DFT results

## orthorhombic Ti₂CoPd (Cmmm)
DFT-r2SCAN results
bulk modulus K: 178 GPa

## MoPtNi2 (Pnma), neutral Ni vacancy (site 1 of 2), 32-atom cell, from the pure elements
PET-OMat-S (machine-learned potential) results
E_f: 1.62 eV

## trigonal Ta₂WN₃ (P3), Ti_{W}, 1 in 6
DFT-r2SCAN results
lattice parameter a: 5.170 Å
c-axis length: 2.888 Å
doped-site bond distance d_avg, averaged over the 6 nearest neighbours: 2.150 Å
lattice volume change on a per-atom basis: -0.429 %

## trigonal RuNi₃Cu₂(112̄0) surface (P3m1), 6.3 Å film
DFT-PBEsol results
⟨dNN⟩: 2.395 Å
slab thickness between the outermost nuclei: 4.996 Å
shortest interatomic distance: 2.321 Å

## orthorhombic PtCu (Pmc2₁), Al_{Pt} (next to 9 Cu and 3 Pt), 1 in 12
DFT-HSE06 results
density of states within about 0.4 eV of the Fermi energy: 0.362 states/eV per atom

## triclinic MgP₂H₁₀O₁₀ (P1̄), Ge_{P}, 1 in 4
rVV10 results
energy of substitution: 3.52 eV

## tetragonal Sc₄Ge₂Sb (I4̄2d), Si_{Ge}, 1 in 8
DFT-r2SCAN results
density of states within about 0.4 eV of the Fermi energy: 0.730 states/eV per atom

## Zr₂TiZn₃, (101)-oriented slab, about 12 Å thick ({310} on the underlying cubic axes), with Cu for the outermost Zn
DFT-PBEsol results
spin polarisation near the Fermi level: -1.51 %
maximum site-projected spin moment: 0.699 Bohr magnetons

## monoclinic Mo₃S₄Te₂ (Cm)
DFT (LDA) results
formation energy per atom: -0.82 eV/atom

## V6WO12 (R-3)
DFT-r2SCAN results
density of states within about 0.4 eV of the Fermi energy: 0.296 states/eV per atom
spin polarisation near the Fermi level: 99.84 %
maximum site-projected spin moment: 1.603 Bohr magnetons

## tetragonal TiTa₂Fe₃ (P4/mmm)
DFT-PBEsol results
lattice parameter a: 2.989 Å
c-axis length: 9.003 Å

## MnFeAl2 (Fm-3m), neutral Al vacancy, 32-atom cell
DFT-HSE06 results
density of states within about 0.4 eV of the Fermi energy: 0.291 states/eV per atom
spin polarisation near the Fermi level: -11.59 %
maximum site-projected spin moment: 3.776 Bohr magnetons

## monoclinic In₃SbTe₆ (P2₁/m), Se_{Te} (site 1 of 6), 1 in 24
r²SCAN+D3(BJ) results
energy of substitution: -0.41 eV

## orthorhombic Pt₂Co₃Cu₃ (C222)
PBEsol+SOC results
magnetic moment per atom: 0.70 μ_B/atom

## orthorhombic Pt₂Ni₃CuAl₆ (Amm2), neutral Va_{Al} (next to 6 Al, 4 Ni and 4 Pt), 24-atom cell
BEEF-vdW results
density of states within about 0.4 eV of the Fermi energy: 0.372 states/eV per atom

## SnGeSSe (Pmmn), (100) surface, 6.0 Å film
DFT-PBEsol results
surface formation energy: 0.58 J/m^2

## orthorhombic Ag₂Te₃(001) surface (Immm), 5.0 Å film
DFT-PBEsol results
surface formation energy: 0.30 J/m^2

## ZrIr4Sn6 (I-42m), (001) surface, 14.4 Å film
DFT-r2SCAN results
computed band-gap energy: 0.00 eV

## hexagonal Rh₅Pt (P6̄2m), neutral Rh_{Pt}, 36-atom cell, Rh-rich
SCAN+rVV10 results
remark: doubtful: it includes the strain energy of another functional's geometry
E_f: 0.34 eV

## Ir3Cu (C2/m), neutral Ir vacancy (next to 4 Cu and 8 Ir), 36-atom cell, Ir-rich
BEEF-vdW results
remark: doubtful: it includes the strain energy of another functional's geometry
E_f: 1.50 eV

## tetragonal BaAl₂Po₄ (I422)
PET-MAD-S 1.6 (machine-learned potential) results
G_VRH: 13.50 GPa
VRH Young's modulus: 33.52 GPa
c11: 31.96 GPa
c12: 14.81 GPa
c13: 13.08 GPa
c33: 52.06 GPa

## Hf₃TiTe₈, Se_{Te} (next to 3 Hf) in a sheet, 1 in 24
DFT-r2SCAN results
computed HOMO-LUMO energy gap ΔEHL: 0.000 eV

## hexagonal MgB₂, Zn_{Mg}, 1 in 24
r²SCAN+rVV10 results
energy of substitution: 1.34 eV

## hexagonal Sc₆CuTe₂ (P6̄2m), neutral Va_{Te}, 27-atom cell
DFT-r2SCAN results
density of states within about 0.4 eV of the Fermi energy: 1.126 states/eV per atom